SiO2/4H-SiC (polar faces, model 3), C atom (bonded to 1 F at 1.43 Å and 3 Si at 1.88 to 1.90 Å; bonded to the added F; 0.8 Å into the 4H-SiC from the interface at the C face (000-1) of 4H-SiC) at a C dangling bond (backed by three Si) with added F (charge -2; 0.1 Å into the 4H-SiC from the interface at the C face (000-1) of 4H-SiC) in a stack by r2SCAN ΔSCF on HSE06 geometries (remark: atoms' shifts narrowly missed their lab check; one small model of the interface) → ΔEB(C 1s) relative to the same atom in the defect-free system 0.67 eV